{"compound": "Pt4Cu3Al", "space_group": "No. 12", "method": "EAM (force field)", "remark": "doubtful: it relaxed to a cell whose proportions differ from the given one's by over 8%", "c44 [GPa]": 80.11, "VRH Poisson's ratio": 0.370, "longitudinal sound velocity vl (polycrystalline) [km s⁻¹]": 4.147, "polycrystalline transverse sound velocity [km s⁻¹]": 1.881, "ΘD (elastic) [K]": 265.9}
{"compound": "MgPtAgGa", "space_group": "No. 216", "method": "PBEsol", "c44 [GPa]": 62.76, "VRH Poisson's ratio": 0.387}
{"compound": "VFe4S4", "space_group": "No. 87", "method": "MACE-MPA-0 (machine-learned potential)", "c44 [GPa]": 22.08, "ω_max(Γ) of the simulation cell [cm⁻¹]": 330.4, "ΔE_mix vs. I4/m V5S4 and I4/m Fe5S4 [meV/atom]": 20.35, "VRH Poisson's ratio": 0.262}
{"compound": "Ir4Rh4Ni", "space_group": "No. 139", "method": "PET-OMat-S (machine-learned potential)", "c44 [GPa]": 190.0, "VRH Poisson's ratio": 0.261, "longitudinal sound velocity vl (polycrystalline) [km s⁻¹]": 5.445, "polycrystalline transverse sound velocity [km s⁻¹]": 3.098, "ΘD (elastic) [K]": 426.2}
{"compound": "Cd2SnS2Se", "space_group": "No. 156", "method": "PBEsol", "c44 [GPa]": 34.21, "VRH Poisson's ratio": 0.319, "longitudinal sound velocity vl (polycrystalline) [km s⁻¹]": 4.252, "polycrystalline transverse sound velocity [km s⁻¹]": 2.192, "ΘD (elastic) [K]": 261.5}
{"compound": "SrTiSb2", "space_group": "No. 166", "method": "PET-OMAD-S (machine-learned potential)", "c44 [GPa]": 45.74, "VRH Poisson's ratio": 0.276, "longitudinal sound velocity vl (polycrystalline) [km s⁻¹]": 4.027, "polycrystalline transverse sound velocity [km s⁻¹]": 2.241, "ΘD (elastic) [K]": 246.9}
{"compound": "Pt8Pd", "space_group": "No. 139", "method": "PET-MAD-S 1.6 (machine-learned potential)", "c44 [GPa]": 37.97, "VRH Poisson's ratio": 0.429, "longitudinal sound velocity vl (polycrystalline) [km s⁻¹]": 3.547, "polycrystalline transverse sound velocity [km s⁻¹]": 1.248, "ΘD (elastic) [K]": 169.9}
{"compound": "NbVMo2", "space_group": "No. 225", "method": "PBEsol", "c44 [GPa]": 62.65, "VRH Poisson's ratio": 0.343, "longitudinal sound velocity vl (polycrystalline) [km s⁻¹]": 6.128, "polycrystalline transverse sound velocity [km s⁻¹]": 2.997, "ΘD (elastic) [K]": 404.9}